First-principles data

Formula; Symmetry; Theory; Result
stannum indium sulfide; No. 160; DFT-r2SCAN; "electron Frohlich coupling 0.581; electron polaron binding 21 meV; electron polaron mass 0.17 m_e; mean longitudinal polar phonon 36 meV"
ClLi4N; No. 166; DFT-r2SCAN; "nearest neighbours (Li–N) 1.90 Å; nearest neighbours (Li–Cl) 2.51 Å"